Relaxed structures from a DFT study of the aqueous equilibrium [Hg(C5H7O2)(H2O)3]⁺ ⇌ [Hg(C5H7O2)(OH)(H2O)] + H2O + H⁺; ligand, in any protonation state: acetylacetonate

They can include metastable forms and fragments. Learned potentials proposed many of the starting structures.

A dissolved species (5 C, 8 H, 1 Hg and 3 O atoms, singlet), relaxed in B3LYP-D4 in a continuum of water:
17
pbc="F F F"
Hg -1.918 0.46 0.27
C 0.18 -2.395 -0.985
C 0.28 -1.513 0.232
O 0.486 -1.982 1.347
C 0.127 -0.037 -0.025
C 0.954 0.927 0.784
C 1.381 2.177 0.058
O 1.283 0.719 1.947
H 0.116 -3.452 -0.697
H -0.688 -2.108 -1.599
H 1.078 -2.234 -1.606
H 0.24 0.176 -1.097
H 0.539 2.604 -0.509
H 2.158 1.903 -0.677
H 1.786 2.916 0.761
O -3.882 0.951 0.429
H -4.122 0.889 1.367

A dissolved species (5 C, 8 H, 1 Hg and 3 O atoms, singlet), relaxed in B3LYP-D4 in a continuum of water:
17
pbc="F F F"
Hg -1.426 0.979 0.993
C 2.347 0.978 0.561
C 1.329 -0.082 0.89
O 1.501 -0.872 1.813
C 0.111 -0.107 0.006
C -0.461 -1.442 -0.394
C -1.133 -1.477 -1.743
O -0.376 -2.447 0.304
H 3.11 1.046 1.348
H 2.826 0.716 -0.398
H 1.853 1.952 0.416
H 0.269 0.514 -0.886
H -0.351 -1.428 -2.52
H -1.779 -0.596 -1.881
H -1.712 -2.402 -1.864
O -2.884 1.993 1.978
H -3.223 2.676 1.376

A dissolved species (5 C, 8 H, 1 Hg and 3 O atoms, singlet), relaxed in B3LYP-D4 in a continuum of water:
17
pbc="F F F"
Hg 0.718 1.767 -0.573
C 1.947 -1.638 -0.126
C 0.526 -1.14 -0.213
O -0.31 -1.717 -0.902
C 0.218 0.076 0.619
C -1.173 0.287 1.154
C -2.372 0.036 0.282
O -1.309 0.678 2.312
H 2.157 -2.35 -0.934
H 2.661 -0.801 -0.151
H 2.073 -2.143 0.847
H 0.937 0.16 1.446
H -2.195 0.361 -0.753
H -2.557 -1.051 0.251
H -3.252 0.537 0.706
O 1.29 3.406 -1.628
H 0.639 3.533 -2.338

A dissolved species (5 C, 8 H, 1 Hg and 3 O atoms, singlet), relaxed in B3LYP-D4 in a continuum of water:
17
pbc="F F F"
Hg 1.742 0.966 0.122
C 0.135 -2.164 1.04
C -0.226 -0.774 1.484
O -0.488 -0.538 2.662
C -0.264 0.36 0.494
C -0.908 0.154 -0.852
C -1.528 1.384 -1.464
O -0.959 -0.934 -1.416
H 0.422 -2.769 1.91
H -0.749 -2.617 0.562
H 0.937 -2.153 0.289
H -0.686 1.248 0.982
H -1.742 1.221 -2.528
H -0.88 2.264 -1.329
H -2.472 1.592 -0.931
O 3.639 1.637 -0.149
H 4.027 1.123 -0.876

A dissolved species with 12 outer waters (5 C, 32 H, 1 Hg and 15 O atoms, singlet), relaxed in B3LYP-D4 in a continuum of water:
53
pbc="F F F"
Hg -0.06 0.549 0.01
C 2.344 -1.763 -1.94
C 2.213 -1.239 -0.541
O 2.264 -1.995 0.435
C 2.027 0.234 -0.4
C 2.745 0.962 0.69
C 3.04 2.415 0.423
O 3.103 0.425 1.739
H 2.235 -2.855 -1.962
H 1.607 -1.285 -2.602
H 3.344 -1.484 -2.316
H 2.15 0.75 -1.359
H 2.23 2.893 -0.146
H 3.952 2.46 -0.198
H 3.226 2.951 1.363
O -2.017 1.06 0.378
H -2.031 1.562 1.228
O -1.098 -0.594 -3.642
H -0.721 0.303 -3.49
H -2.065 -0.452 -3.555
O 0.96 -4.458 0.345
H 1.471 -5.123 0.83
H 1.532 -3.658 0.333
O -2.74 2.302 -1.832
H -2.513 1.921 -0.93
H -3.2 3.138 -1.672
O 0.323 -1.246 2.35
H 1.138 -1.488 1.867
H -0.294 -1.998 2.191
O -1.211 -3.461 1.73
H -1.394 -4.027 2.494
H -0.47 -3.908 1.25
O 0.081 0.973 3.945
H 0.182 0.166 3.388
H 0.987 1.353 4.009
O -3.493 -1.097 -0.358
H -3.748 -0.801 -1.257
H -3.038 -0.304 0.023
O 2.735 1.882 4.066
H 2.843 2.827 3.877
H 3.013 1.428 3.238
O -1.895 2.428 2.796
H -1.134 1.957 3.229
H -1.578 3.33 2.641
O -3.762 0.032 -2.956
H -4.542 0.144 -3.52
H -3.529 0.936 -2.629
O -0.887 -1.825 -1.159
H -0.896 -1.442 -2.067
H -1.816 -1.725 -0.855
O -0.281 2.008 -3.034
H -0.177 2.587 -3.804
H -1.155 2.25 -2.644

A dissolved species with 12 outer waters (5 C, 34 H, 1 Hg and 16 O atoms, singlet), relaxed in B3LYP-D4 in a continuum of water:
56
pbc="F F F"
Hg 0.752 -0.476 0.723
C -2.194 1.778 0.819
C -0.815 1.933 1.38
O -0.187 2.988 1.219
C -0.159 0.83 2.149
C -0.992 -0.024 3.061
C -0.424 -0.249 4.434
O -2.074 -0.506 2.73
H -2.458 2.654 0.216
H -2.259 0.861 0.217
H -2.912 1.663 1.647
H 0.705 1.24 2.685
H -0.455 0.707 4.984
H 0.635 -0.542 4.364
H -1.001 -1.01 4.976
O 1.666 -1.64 -0.691
O -2.478 -1.867 0.298
H 2.583 -1.293 -0.798
H -1.916 -2.671 0.398
H -2.32 -1.327 1.099
O -1.156 3.486 -2.738
H -1.157 4.079 -1.944
H -2.066 3.161 -2.809
O -0.943 5.016 -0.479
H -1.772 5.414 -0.172
H -0.736 4.312 0.181
O 0.286 -3.667 -3.897
H 0.254 -2.704 -3.665
H -0.632 -3.908 -4.093
O 3.079 2.034 -0.901
H 2.165 1.896 -1.252
H 2.948 2.419 -0.004
O -2.29 -0.721 -2.143
H -2.353 -1.096 -1.225
H -2.394 0.235 -2.029
O 0.302 -1.075 -2.968
H 0.81 -1.308 -2.145
H -0.639 -0.993 -2.671
O 4.171 -0.445 -0.875
H 3.819 0.485 -0.888
H 4.62 -0.558 -1.726
O 0.775 -2.847 2.361
H 0.14 -3.35 1.8
H 0.321 -2.734 3.209
O 0.552 1.532 -1.793
H 0.486 0.732 -2.353
H -0.064 2.196 -2.183
O 2.557 3.117 1.617
H 1.573 3.123 1.559
H 2.811 4.051 1.667
O 1.078 -4.202 -1.25
H 1.371 -3.279 -1.026
H 0.775 -4.134 -2.183
O -0.888 -4.105 0.555
H -0.215 -4.238 -0.171
H -1.284 -4.973 0.725
